First-principles data

a rock-salt ScS(110) slab (No. 225) (7.3 Å thick layer) was studied in DFT-PBEsol, where its work function equals 3.22 eV. Ni substituting for Ru ($\mathrm{Ni_{Ru}}$) in TaRuCo$_{2}$ (No. 123) (1 out of 8) was studied in DFT-PBEsol, where its substitution energy equals -0.27 eV. Within PBE+D3(BJ), a sheet of 1T-SnSSe (4 ML) is found to have a computed smallest direct gap of 0.837 eV. Within AM05, In$_{2}$AsN (No. 115) (remark: doubtful: it includes the strain energy of another functional's geometry) is found to have an energy of mixing from InAs and InN in the F-43m structure of 203.2 meV/atom.